r2SCAN run on Sc2RuMg2 (I4/mmm) finished: average volume per atom = 20.6 A^3/atom